Rh₃Ni₃Cu [Cm]
functional: DFT (r2SCAN)
density of states within about 0.2 eV of the Fermi level: 0.983 states/eV per atom
spin polarisation near the Fermi level: -47.27 %
largest spin moment on one atom: 0.956 μB

ScHfPt₄Si₂ [Amm2]
functional: r2SCAN+rVV10
density of states within about 0.2 eV of the Fermi level: 0.288 states/eV per atom

Ir₄CoAl₅ [P4/mmm]
functional: DFT (PBEsol)
density of states within about 0.2 eV of the Fermi level: 0.234 states/eV per atom
spin polarisation near the Fermi level: 0.37 %
largest spin moment on one atom: 0.295 μB

W₅Al₂C₃ [R3̄m]
functional: DFT (r2SCAN)
density of states within about 0.2 eV of the Fermi level: 0.638 states/eV per atom

Co₂Ga₂Se₅ [P3̄m1], under 4.5 GPa pressure
functional: v2-sregTM
remark: doubtful
density of states within about 0.2 eV of the Fermi level: 0.224 states/eV per atom

MoCr₃Al₂C₂ [P3m1]
functional: SCAN
density of states within about 0.2 eV of the Fermi level: 0.671 states/eV per atom

NaUO₄ [R3̄m], (0001) plane strained biaxially by +1.2%
functional: DFT (r2SCAN)
density of states within about 0.2 eV of the Fermi level: 0.384 states/eV per atom
energy relative to the unstrained cell: 3.454 meV/atom
mean in-plane stress, positive in tension: 3.336 GPa

Hf₃Zr₃CoBi₂ [P6̄2m], (0001) plane strained biaxially by -0.5%
functional: MGGAC
density of states within about 0.2 eV of the Fermi level: 0.668 states/eV per atom

H₂V₂O₅ [C2/m], (001) plane strained biaxially by +2.4%
functional: DFT (PBEsol)
density of states within about 0.2 eV of the Fermi level: 0.348 states/eV per atom
spin polarisation near the Fermi level: 99.34 %
largest spin moment on one atom: 1.012 μB
energy relative to the unstrained cell: 8.839 meV/atom
mean in-plane stress, positive in tension: 6.612 GPa

NiAs-type molybdenum mononitride [P6₃/mmc], under 1.5 GPa pressure
functional: DFT (r2SCAN)
density of states within about 0.2 eV of the Fermi level: 0.457 states/eV per atom
mean Fermi velocity: 7.134 10⁵ m/s

W₂NiPt [Pmm2], under 2 GPa pressure
functional: SOGGA11
density of states within about 0.2 eV of the Fermi level: 0.718 states/eV per atom
mean Fermi velocity: 3.577 10⁵ m/s

chrome carbide [P4/mbm], (110) plane strained biaxially by +1%
functional: DFT (PBEsol)
density of states within about 0.2 eV of the Fermi level: 0.940 states/eV per atom
energy relative to the unstrained cell: 2.736 meV/atom
mean in-plane stress, positive in tension: 5.402 GPa

La₂Co₂Ga [R3̄m]
functional: DFT (PBEsol)
density of states within about 0.2 eV of the Fermi level: 1.275 states/eV per atom
elastic constant C11: 51.21 GPa
elastic constant C12: 17.24 GPa
elastic constant C13: 5.82 GPa
elastic constant C33: 24.74 GPa
elastic constant C44: -9.06 GPa

TaAl [P4/mmm]
functional: LAK
density of states within about 0.2 eV of the Fermi level: 0.380 states/eV per atom
mean Fermi velocity: 6.336 10⁵ m/s

vanadium digermanide [I4/mmm]
functional: SCAN+rVV10
density of states within about 0.2 eV of the Fermi level: 0.406 states/eV per atom
mean Fermi velocity: 5.154 10⁵ m/s

HgTlAsSe [R3m]
functional: hybrid DFT (HSE06)
density of states within about 0.2 eV of the Fermi level: 0.025 states/eV per atom

Ta₂Fe₃Ni [R3̄m], ↑↑ spin arrangement
functional: SOGGA
density of states within about 0.2 eV of the Fermi level: 0.922 states/eV per atom
spin polarisation near the Fermi level: 13.88 %
largest spin moment on one atom: 1.185 μB

Ga₅N₂Sb₃ [Cm]
functional: DFT (r2SCAN)
density of states within about 0.2 eV of the Fermi level: 0.102 states/eV per atom

Mo2Al3 [I4/mmm], at 6 GPa
functional: TM
density of states within about 0.2 eV of the Fermi level: 0.537 states/eV per atom

Ti₃Co₃NiPtAl₂ [Cm], -3.6% strain along the [010] axis, no transverse cell relaxation
functional: DFT (r2SCAN)
density of states within about 0.2 eV of the Fermi level: 0.626 states/eV per atom
spin polarisation near the Fermi level: 8.22 %
largest spin moment on one atom: 1.424 μB
energy relative to the unstrained cell: 15.71 meV/atom
uniaxial stress, positive in tension: -10.26 GPa

ScBi₂S₄ [R3̄m]
functional: DFT (r2SCAN)
density of states within about 0.2 eV of the Fermi level: 0.395 states/eV per atom

iron tetraboride [Pnnm], +3% strain along the [010] axis, no transverse cell relaxation
functional: WC
density of states within about 0.2 eV of the Fermi level: 0.353 states/eV per atom

Fe₃CoPt₂Ni₂ [Pmmm], under uniaxial strain of +1.5% in the [100] direction
functional: optPBE-vdW
density of states within about 0.2 eV of the Fermi level: 0.751 states/eV per atom
spin polarisation near the Fermi level: -38.05 %
largest spin moment on one atom: 2.778 μB

Ni₂Se [Cmcm]
functional: MS-PBEl
density of states within about 0.2 eV of the Fermi level: 1.023 states/eV per atom